* Sc<sub>5</sub>IrPt<sub>2</sub> [Pbam]: r2SCAN interband contribution to ε<sub>2</sub> at 3 eV 13, interband contribution to ε<sub>2</sub> at 5 eV 9.3
* Au3InGa2 [P21/m]: r2SCAN interband contribution to ε<sub>2</sub> at 3 eV 9.0, interband contribution to ε<sub>2</sub> at 5 eV 4.0
* Y<sub>2</sub>RhIr<sub>3</sub>Ga<sub>4</sub> [P-4m2]: r2SCAN interband contribution to ε<sub>2</sub> at 0.5 eV 52, interband contribution to ε<sub>2</sub> at 0.75 eV 38, interband contribution to ε<sub>2</sub> at 1 eV 35, interband contribution to ε<sub>2</sub> at 1.25 eV 22, interband contribution to ε<sub>2</sub> at 1.5 eV 27, interband contribution to ε<sub>2</sub> at 2 eV 20
* Ba<sub>2</sub>Au<sub>3</sub>ZnGe<sub>4</sub> [P-4m2]: r2SCAN interband contribution to ε<sub>2</sub> at 3 eV 13, interband contribution to ε<sub>2</sub> at 5 eV 6.5
* CaRh<sub>2</sub>Al<sub>2</sub> [P4/nmm]: r2SCAN interband contribution to ε<sub>2</sub> at 0.5 eV 85, interband contribution to ε<sub>2</sub> at 0.75 eV 63, interband contribution to ε<sub>2</sub> at 1 eV 36, interband contribution to ε<sub>2</sub> at 1.25 eV 32, interband contribution to ε<sub>2</sub> at 1.5 eV 24, interband contribution to ε<sub>2</sub> at 2 eV 18
* Pd2Ag5 [C2/m]: r2SCAN interband contribution to ε<sub>2</sub> at 0.5 eV 35, interband contribution to ε<sub>2</sub> at 0.75 eV 15, interband contribution to ε<sub>2</sub> at 1 eV 10, interband contribution to ε<sub>2</sub> at 1.25 eV 8.5, interband contribution to ε<sub>2</sub> at 1.5 eV 10, interband contribution to ε<sub>2</sub> at 2 eV 11
* Mg<sub>3</sub>Rh<sub>3</sub>CuGa<sub>2</sub> [P-62m]: r2SCAN interband contribution to ε<sub>2</sub> at 0.5 eV 37, interband contribution to ε<sub>2</sub> at 0.75 eV 32, interband contribution to ε<sub>2</sub> at 1 eV 35, interband contribution to ε<sub>2</sub> at 1.25 eV 23, interband contribution to ε<sub>2</sub> at 1.5 eV 19, interband contribution to ε<sub>2</sub> at 2 eV 14
* SrPtCuGe<sub>2</sub> [I-4m2]: r2SCAN interband contribution to ε<sub>2</sub> at 3 eV 11, interband contribution to ε<sub>2</sub> at 5 eV 6.8